rev-vdW-DF2//r2SCAN+rVV10 predicts that the reaction SiH3CH3(g) → SiH2CH3* + H* (dissociative adsorption) at the two atoms of the upper terrace's last dimer (bare Si and bare Si) on clean 2×1-reconstructed Si(001) surface containing rebonded SB steps (4.73 nm² cell) (remark: r2SCAN+rVV10 missed its lab check on barriers; a structure isn't fully relaxed; the steps were kept buckled, though a level form with spins is lower in some methods) has an activation barrier (from the adsorbed state) of 0.27 eV and an overall barrier (largest rise from any state to a later one) of 0.27 eV. optB88-vdW//r2SCAN+rVV10 predicts that the reaction Mo(NMe2)4 → C8H23MoN4* + H* (by C-H scission; Mo(NMe2)4 = tetrakis(dimethylamido)molybdenum) at a full inhibitor layer of butanethiol (bound by BuSH → C4H9S* + ½ H2; 5.9 per nm²), less one molecule per cell, on clean Mo(110) surface (1.54 nm² cell) (remark: not checked against measurements; a higher saddle may lie on the way; an unconfirmed saddle; its electronic state is in doubt) has an activation barrier (from the adsorbed state) of 3.63 eV. RPBE//r2SCAN+rVV10 predicts that the reaction O-H* + SiMe3(OEt) → O-SiMe3* + EtOH (first ligand exchange) on OH-terminated amorphous SiO₂ (4.1 OH/nm²) (1.45 nm² cell) (remark: r2SCAN+rVV10 missed its lab check on barriers; one patch of a glass that a learned potential made) has an activation barrier (from the adsorbed state) of 1.69 eV, a transition-state energy (relative to the separated reactants) of 1.55 eV and a reverse barrier (from the adsorbed products) of 1.69 eV. optB88-vdW//r2SCAN+rVV10 predicts that the reaction O-[C4H12NSi]* + MoCl5 → O-MoCl4* + [C4H12NSi]Cl at a full inhibitor layer of bis(dimethylamino)dimethylsilane (bound by SiMe2(NMe2)2 + H* → SiC4H12N* + C2H7N; 3.1 per nm²), less one molecule per cell, on amorphous Ta2O5 with 4.7 OH per nm² (1.27 nm² cell) (remark: not checked against measurements; an unconfirmed saddle; one patch of a glass that a learned potential made; other bonds change too; the adsorbed precursor is ionized, so this holds only at about one per cell; the slab has a lower form) has an activation barrier (from the adsorbed state) of 1.61 eV. rev-vdW-DF2//r2SCAN+rVV10 gives the reaction MoCl5 → MoCl5* (between the inhibitors) at a full inhibitor layer of acetylacetone (enol) (bound by Hacac → C5H7O2* + ½ H2; 2.5 per nm²) on bare Ru(0001) (1.57 nm² cell) (remark: not checked against measurements; the adsorbed precursor is ionized, so this holds only at about one per cell; the inhibitors move aside, over an unknown barrier; the top may be a constrained point on the way into the layer) an activation barrier (from the adsorbed state) of 0.69 eV. optB88-vdW//r2SCAN+rVV10 gives the reaction O-H* + Hf(MeCp)2Me2 → O-Hf(MeCp)Me2* + MeCpH (Hf(MeCp)2Me2 = dimethylbis(methylcyclopentadienyl)hafnium) at a full inhibitor layer of bis(dimethylamino)dimethylsilane (bound by SiMe2(NMe2)2 + H* → SiC4H12N* + C2H7N; 1.7 per nm²) on amorphous HfO2 with 6.7 OH per nm² (1.19 nm² cell) (remark: not checked against measurements; a higher saddle may lie on the way; a surface atom is drawn up, over an unknown barrier; an unconfirmed saddle; crowded by its periodic images; one patch of a glass that a learned potential made) an activation barrier (from the adsorbed state) of 3.04 eV. rev-vdW-DF2//r2SCAN+rVV10 predicts that the reaction O-H* + Mo(NtBu)2(NMe2)2 → O-Mo(NtBu)2(NMe2)* + HNMe2 (Mo(NtBu)2(NMe2)2 = bis(tert-butylimido)bis(dimethylamido)molybdenum) on OH- and NH-terminated β-Si₃N₄(0001) (6.0 OH/nm², 6.0 NH/nm²) (1.50 nm² cell) (remark: r2SCAN+rVV10 missed its lab check on barriers; a lower path may exist; the saddle may be that of another motion; the slab has a lower form) has an activation barrier (from the adsorbed state) of 0.04 eV and a transition-state energy (relative to the separated reactants) of -0.94 eV. r2SCAN+rVV10 predicts that the etch step (*Ge)(*Si)SiCl2 + Cl(g) → (*Si)SiCl3 + *Ge• (Cl• breaking the Si-Ge back bond, from the Si side; once the site has reacted with 1 Cl2) on Si0.5Ge0.5(100)-(2×1), with one Cl on each dimer atom (1.22 nm² cell) (remark: this method missed its lab check on barriers; includes the strain of a crowded layer; its electronic state is in doubt; one random arrangement of the alloy; semilocal DFT tends to lower or remove radicals' barriers; the saddle covers only a later part of the step) has an activation barrier (from the start of the path) of 0.00 eV and an overall barrier (largest rise from any state to a later one) of 0.00 eV.